Calculations on delta-Al3Ni2 (space group P-3m1) (-3% uniaxial strain along [11-20], other dimensions held) with HSE yield a calculated energy gap of 0.00 eV.
With mTASK, we obtain for LiBa2AgP2 (space group P-6m2) a hole effective mass mh* harmonically averaged over directions of 0.208 mₑ.
Calculations on KAlGe (space group P-6m2) with HSE yield a calculated lowest direct bandgap of 1.100 eV.
Calculations on CuAgV2O6 (space group R3) with r²SCAN yield a volume per atom of 10.8 Å3/atom.
Calculations on Cs3H2F (space group Immm) (+1.5% biaxial strain in the (001) plane) with r2SCAN+D3(BJ) yield a volume per atom of 30.1 Å3/atom.
Calculations on Rb2CaThO4 (space group P2/m) (+3.6% biaxial strain in the (010) plane) with MS1 yield an E_strain of 18.70 meV atom⁻¹ and a mean in-plane stress σ∥ (positive = tensile) of 4.316 GPa.
With r²SCAN, we obtain for ZnPb5Se6 (space group C2/m) (on the lattice of CdPb5Se6) a wavenumber of the lowest-lying optical phonon at the Brillouin zone centre (negative if imaginary) of -78.34 1/cm.
Calculations on Hg3SSe2 (space group Cmc2_1) with PET-OMat-S+D3(BJ) (machine-learned potential) yield a wavenumber of the lowest-lying optical phonon at the Brillouin zone centre (negative if imaginary) of 18.46 1/cm.
With GGA-PBEsol, we obtain for Li2BeSi (space group F-43m) a volume per atom of 11.6 Å3/atom.
Calculations on In2Ga2AsP2Sb (space group P2) (-1% biaxial strain in the (100) plane) with r²SCAN (remark: without LO-TO splitting) yield a maximum zone-center phonon frequency (no LO-TO splitting) of 317 1/cm.
With PBEsol+DMFT, we obtain for Ba2CuO3 (space group Immm) a maximum long-time d-shell magnetic moment in the paramagnetic phase of 0.052 μ_B, a maximum instantaneous local moment of a d shell of 0.689 μ_B and a quasiparticle mass enhancement of 1.201.
Calculations on Sr2SbSnAs (space group P2_1/m) with rMS-RPBEl (remark: doubtful: it includes the strain energy of another functional's geometry) yield an E_form of -0.79 eV per atom.